{"formula": "SiO₂ (amorphous, Si-CH₃ coverage 4.1 nm⁻²)", "case": "etch step (*O)3Si(CH3) + H2O(g) → (*O)2Si(CH3)(OH) + *OH (H2O breaking the Si-O back bond), initial coordination shell of the reacting Si: 3 O at 1.62, 1.64 and 1.67 Å plus 1 C at 1.85 Å, scissile bond 1.62 Å, supercell area 1.45 nm²", "xc": "r2SCAN+rVV10", "remark": "one patch of a glass that a learned potential made; one site of one small amorphous model", "vacuum-aligned HOMO level of the starting slab [eV]": -7.25, "E_LUMO (slab, before reaction, vs. vacuum) [eV]": -1.11, "dipole change Δμ per cell along the outward surface normal (TS minus starting surface) [e Å]": 0.04}
{"formula": "non-crystalline Al₂O₃ with 7.2 surface OH groups per square nanometer", "case": "full inhibitor layer of butyl(dimethylamino)dimethylsilane (bound by SiMe2(nBu)(NMe2) + H* → SiC6H15* + C2H7N), 1.11 nm² supercell, coverage of 2.7 molecules/nm²", "xc": "r2SCAN+rVV10", "remark": "one patch of a glass that a learned potential made; the slab has a lower form", "highest occupied state of the slab referenced to the vacuum level [eV]": -6.27, "E_CBM − E_vac of the slab [eV]": -2.28}
{"formula": "Si(111), with one H on each top Si atom", "case": "etch step (*Si)SiH2F + HF(g) + H2O(g) → *SiH + H2O(g) + SiH2F2(g) (HF breaking the last Si-Si back bond, with H2O as the proton's relay), 1.15 nm² cell", "xc": "r2SCAN+rVV10", "remark": "its k-points omit Γ, so the gap may be too wide", "vacuum-aligned HOMO level of the starting slab [eV]": -5.18, "E_LUMO (slab, before reaction, vs. vacuum) [eV]": -3.75, "highest occupied eigenvalue of the reacted slab, referenced to the vacuum level, with no gas-phase products present [eV]": -5.05, "vacuum-aligned lowest unoccupied level of the product slab, free of gaseous products [eV]": -3.62}
{"formula": "Cl/Ge(111) at a coverage of one Cl on every top-layer Ge atom", "case": "etch step (*Ge)3GeCl + H2O(g) → (*Ge)2GeCl(OH) + *GeH (H2O breaking the Ge-Ge back bond), supercell cross-section 1.25 nm²", "xc": "r2SCAN+rVV10", "remark": "its k-points omit Γ, so the gap may be too wide", "vacuum-aligned HOMO level of the starting slab [eV]": -6.28, "E_LUMO (slab, before reaction, vs. vacuum) [eV]": -4.91}
{"formula": "Si0.5Ge0.5(100), with OH on each dimer's Si and H on its Ge, on alternate sides of the row", "case": "etch step (*Ge)(*GeH)(*Si)Si(OH) + HBr(g) → (*Ge)(*GeH)(*Si)SiBr + H2O(g) (HBr replacing OH), at the Si that starts bonded to O at 1.66, Si at 2.36, Ge at 2.40 and Ge at 2.47 Å, whose 1.66 Å bond breaks, 1.22 nm² cell", "xc": "r2SCAN+rVV10", "remark": "its k-points omit Γ, so the gap may be too wide; one random arrangement of the alloy", "vacuum-aligned HOMO level of the starting slab [eV]": -4.73, "E_LUMO (slab, before reaction, vs. vacuum) [eV]": -3.24, "highest occupied eigenvalue of the reacted slab, referenced to the vacuum level, with no gas-phase products present [eV]": -4.93}
{"formula": "β-Si3N4(0001) with 6.0 NH2 and 6.0 NH per nm²", "case": "etch step (*N)2(*NH)SiH + HF(g) → (*N)2SiHF···*NH2 (HF adding across the Si-N back bond (to *NH)), 1.50 nm² cell", "xc": "r2SCAN+rVV10", "vacuum-aligned HOMO level of the starting slab [eV]": -4.33, "E_LUMO (slab, before reaction, vs. vacuum) [eV]": -0.54, "dipole change Δμ per cell along the outward surface normal (TS minus starting surface) [e Å]": -0.53}
{"formula": "hydroxylated monoclinic HfO₂(1̄11) with 2.3 × 10¹⁴ terminal and 2.3 × 10¹⁴ bridging OH cm⁻², after adsorbing 1.5 × 10¹⁴ HCl cm⁻²", "case": "1.31 nm^2 surface supercell", "xc": "HSE06//r2SCAN+rVV10", "E_VBM − E_vac of the slab [eV]": -7.81, "E_LUMO − E_vac of the slab [eV]": -2.09}
{"formula": "α-AlF₃(011̄2) + 1 AlF₃", "case": "1.92 nm^2 surface supercell", "xc": "HSE06-D3(BJ)//r2SCAN+rVV10", "E_VBM − E_vac of the slab [eV]": -11.13, "E_LUMO − E_vac of the slab [eV]": -3.02}
{"formula": "(0001̄) surface of 4H-SiC with H adsorbed on the remaining sites", "case": "reaction H(g) + CH3* → CH4(g) (abstraction by a radical) at a surface C atom, H* on a neighboring C, 0.98 nm² periodic cell", "xc": "r2SCAN+rVV10", "remark": "its k-points omit Γ, so the gap may be too wide", "vacuum-referenced highest occupied level of the unreacted slab [eV]": -4.23, "pre-reaction slab LUMO (vs. vacuum) [eV]": -1.01, "position of the slab's highest filled level on the vacuum scale following the reaction and release of any volatile product [eV]": -4.28}
{"formula": "initially bare wurtzite ZnO (101̄0) (4.5 nm⁻² O → S)", "case": "1.34 nm^2 surface supercell", "xc": "HSE06//r2SCAN+rVV10", "E_VBM − E_vac of the slab [eV]": -6.19, "E_LUMO − E_vac of the slab [eV]": -4.82}
{"formula": "a-Si₂N₂O with coverages of 1.7 nm⁻² for NH₂, 3.4 nm⁻² for OH and 3.4 nm⁻² for NH", "case": "etch step (*NH)2(*O)Si(OH) + HF(g) + NH3(g) → (*NH)2(*O)SiF + H2O(g) + NH3(g) (HF replacing OH, with NH3 as the proton's relay), at the Si atom initially bonded to two O (1.62, 1.66 Å) and two N (1.70, 1.73 Å), 1.62 Å bond cleaved, 1.18 nm² surface cell", "xc": "r2SCAN+rVV10", "remark": "one patch of a glass that a learned potential made; one site of one small amorphous model; the surface is metastable, as it has a lower form", "vacuum-aligned HOMO level of the starting slab [eV]": -5.58, "E_LUMO (slab, before reaction, vs. vacuum) [eV]": -1.15}
{"formula": "hydroxylated m-ZrO₂(1̄11) with 4.5 bridging OH/nm²", "case": "simulation cell cross-section 1.33 nm²", "xc": "HSE06-D3(BJ)//r2SCAN+rVV10", "highest occupied state of the slab referenced to the vacuum level [eV]": -7.22, "E_CBM − E_vac of the slab [eV]": -1.67}